DFT results

[r²SCAN+D3(BJ)] VOCl (Pmmn, No. 59), 2D sheet, 1 layer: electron affinity χ = 5.5 eV
[r2SCAN] rutile TiO2 (P42/mnm, No. 136), (110) face, 9.7 Å film: electron affinity χ = 6.0 eV; vs observed: TiO2 (rutile, P42/mnm): electron affinity = 3.9 eV (approximate)
[PBE] BCT-ZnO, (100) face, 11.0 Å film: electron affinity χ = 4.6 eV; vs observed: ZnO (wurtzite, P63mc): electron affinity = 4.57 eV (298 K)
[PW91] InBi (F-43m), (110) surface, 9.7 Å film: electron affinity χ = 3.8 eV
[LDA] 1T-SnS2, 2D sheet, 4 layers: electron affinity χ = 5.6 eV; vs observed: SnS2 (P-3m1): electron affinity = 4.24 eV
[PBE] wurtzite CuCl, (11-20) face, 3.8 Å film: electron affinity χ = 3.2 eV
[PBEsol] InSb3Se4S2, 2D sheet (remark: doubtful): electron affinity χ = 4.7 eV
[HSE06] MgPbSSe (R3m, No. 160), (11-20) face, 8.1 Å film: electron affinity χ = 3.0 eV
[PBE] CdTe, (110) face, 18.4 Å film: electron affinity χ = 4.0 eV; vs observed: CdTe (zinc blende, F-43m): electron affinity = 4.3 eV
[PBEsol] wurtzite Si0.5Ge0.5 (P63mc, No. 186), (10-10) face, 16.9 Å film, hydrogen-capped: electron affinity χ = 3.7 eV
[LDA] CdI2, S substituting for I in a sheet, under +1% of biaxial strain in its plane, 4.17% S: electron affinity χ = 6.4 eV
[PBE] alpha-LiGaO2 (R-3m, No. 166), (11-20) face, 8.7 Å film: electron affinity χ = 3.3 eV
[PBEsol] wurtzite AlAs, (10-10) face, 13.9 Å film: electron affinity χ = 4.0 eV; vs observed: AlAs (F-43m): electron affinity = 3.5 eV (300 K)
[PBEsol] θ-Al2O3, (001) face, 5.5 Å film: electron affinity χ = 3.6 eV; vs observed: Al2O3 (phase not stated): electron affinity = 1 eV
[PBEsol+U+D3] LaCuOS (P4/nmm, No. 129), (100) face, 6.0 Å film: electron affinity χ = 2.7 eV
[HSEsol] stishovite (SiO2), (100) face, 10.5 Å film: electron affinity χ = 3.6 eV; vs observed: SiO2 (amorphous): electron affinity = 0.9 eV (298 K)
[PBE] CuPt-type In0.5Ga0.5As, (11-20) face, 8.4 Å film: electron affinity χ = 4.0 eV
[PBE+D3(BJ)] BiSb3Te6 (Cm, No. 8), 2D sheet, 2 layers: electron affinity χ = 4.3 eV
[HSE06@PBE] TlI, (110) thin film, about 15 Å thick: electron affinity χ = 3.7 eV
[PBE] PbSb2O6-type SrSb2O6, (11-20) face, 5.4 Å film: electron affinity χ = 4.3 eV
[HSE06@PBE] SnGe2Te3 (Cm, No. 8), (010) face, 4.2 Å film: electron affinity χ = 3.6 eV
[r2SCAN] KO3Br (R3m, No. 160), (11-20) face, 14.8 Å film: electron affinity χ = 2.2 eV
[PBEsol] ordered Mg0.5Zn0.5Te (P3m1, No. 156), (11-20) face, 13.4 Å film: electron affinity χ = 3.7 eV
[PBEsol] Si3Ge2Sn (Imm2, No. 44), (010) face, 4.0 Å film, hydrogen-capped: electron affinity χ = 3.3 eV